First-principles data

We ran TASK on a vacancy on the Si site near the SiO₂-on-4H-SiC(11̄00) interface (1.9 Å past interface 1 into 4H-SiC, position bonded to 4 carbon atoms) (remark: one site in one model; the defect moves or rebonds away from this site; its rebonding leaves an atom further out short of a bond; a broken-symmetry spin state; the same calculation in HSE06 missed its lab check) and found that its Hubbard U of the defect level, U_eff, with q = +1 as the middle charge state is 0.70 eV and its Hubbard U of the defect level, U_eff, with q = 0 as the middle charge state is 0.03 eV.